DD-PBE0 on HSE06 geometries run on hexagonal gallium(III) nitride, Mo replacing Ga, charge +2, spin 1/2, about Cs symmetry, nucleus: Ga with 4 N at 1.92 to 2.03 Å, 3.22 Å from the atom with the most spin, mean of 2 alike finished: quadrupole coupling eQVzz/h of ⁶⁹Ga = 29.0 MHz, net spin on the atom (in its Voronoi cell) = 0.010 electrons